Simulation summary

Crystal & Space group & Case & Method & Remark & Result \\
\hline
Sr3AsN & Pnma & - & r2SCAN+rVV10 & - & volume 26.0 Å³ per atom \\
K$_{3}$GaV$_{2}$O$_{8}$ & P$\bar{3}$m1 & - & r²SCAN & - & electron self-trapping energy 0.83 eV; depth of the self-trapped electron's level 1.92 eV \\
Ba$_{3}$InN & Pm$\bar{3}$m & (211) slab & PBE & - & surface energy 0.25 J/m² \\
ZnTiSb$_{2}$O$_{6}$ & R3 & - & r2SCAN+rVV10 & - & net magnetic moment 0.00 μB per atom \\
BaAg2S2 & P-3m1 & - & HSE06 & - & theoretical band gap 2.00 eV \\
CsIr2B2 & I4/mmm & - & r²SCAN & - & formation energy -0.30 eV per atom \\
Ni$_{3}$VS$_{4}$ & P$\bar{4}$3m & (100) slab, NSP calculation & PBE & - & surface energy 0.60 J/m² \\
ZrTa4B10 & Cmmm & - & r²SCAN & - & net magnetic moment 0.00 μB per atom \\
Cs$_{5}$GdO$_{4}$ & P2$_{1}$ & - & r²SCAN & the magnetic order is undecided & net magnetic moment 0.70 μB per atom \\
CoRhO$_{3}$ & Pna2$_{1}$ & (100) slab, NSP calculation & r²SCAN & - & work function 5.80 eV \\
LaCuC & C2/m & - & r2SCAN+rVV10 & - & formation energy -0.23 eV per atom \\
PbSb2O6-type manganese antimonate & - & - & r2SCAN+U & - & formation energy -1.76 eV per atom \\
OsZn$_{2}$H$_{6}$ & P2$_{1}$/c & - & r²SCAN & - & volume 8.7 Å³ per atom \\
KNbO$_{2}$ & P6$_{3}$/mmc & - & HSE06 & - & theoretical least direct gap 2.27 eV \\
AgCuZnCl$_{4}$ & Pc & - & r²SCAN & - & theoretical least direct gap 1.65 eV \\
Ge: germanium with 1 B and 1 N added, and 3 Ge removed, in charge state −1, structure d27bec & - & - & PBEsol & - & energy from the start -0.34 eV \\
Ge2OS & P21 & - & HSE06 & - & theoretical band gap 2.37 eV \\
UO$_{2}$(O$_{2}$) (uranyl peroxide) & I4/mmm & (001) slab & band alignment in G0W0 (on r2SCAN's bands) & - & ionisation energy by G0W0 8.87 eV; electron affinity by G0W0 at the most stable face 7.32 eV \\
BaMgPt & Pnma & (101) slab & r²SCAN & - & surface energy 0.50 J/m² \\
SiS$_{2}$ (silicon disulfide) & Pmna & - & r²SCAN & - & theoretical least direct gap 3.27 eV \\
Si: silicon with 1 B and 2 P added, and 2 Si removed, in charge state +1, structure 191b1f & - & - & r²SCAN & - & energy from the start -1.73 eV \\
Cs2S & P-3m1 & - & HSE06+D3 & - & theoretical band gap 2.87 eV \\
Ca$_{5}$Si$_{2}$N$_{6}$ & C2/c & - & an estimate of Eu²⁺'s light (r2SCAN+U ΔSCF and a learned potential's force constants, scaled to measurement) & - & estimated energy of Eu²⁺'s 5d-4f emission 0.87 eV \\
Hf3Os & Pm-3m & - & PBE & - & volume 19.7 Å³ per atom \\
GaSb with 45% GaAs, doped with 10^17.8 cm⁻³ Zn, grown at 450 °C with anion share 0.5 and 10^−1 bar of hydrogen, annealed at 450 °C & - & - & HSE (33% exact exchange) defect energies in mass action & an upper limit & log10 of the compensating charge per cm³ 12 \\
Ni$_{6}$Sn$_{2}$GeSi & Pmm2 & - & PBEsol & - & formation energy -0.40 eV per atom \\
BaSrPd2 & Fm-3m & (211) surface & r²SCAN & - & work function 2.49 eV \\
VV⁰ in 3C-SiC with side Ge at (−0.5, +1.4, −1)% strain & - & - & PBE spin-spin tensor & - & zero-field splitting D 1533 MHz \\
Y$_{2}$PdAg & Fm$\bar{3}$m & (110) slab & RPBE & - & adsorption energy of O by RPBE -2.37 eV \\
CsRb$_{3}$F$_{4}$ & Pm$\bar{3}$m & - & r²SCAN & - & hole self-trapping energy 0.87 eV; depth of the self-trapped hole's level 4.01 eV \\
Mg$_{2}$ZnO$_{3}$ & Immm & - & G0W0 from r2SCAN & - & least direct gap by G0W0 from r2SCAN 6.34 eV; excess of the least direct gap over the band gap by G0W0 from r2SCAN 0.72 eV \\
ZnSiCl & P$\bar{3}$m1 & start: r²SCAN & GW (G0W0 from r2SCAN) & - & theoretical band gap 1.85 eV \\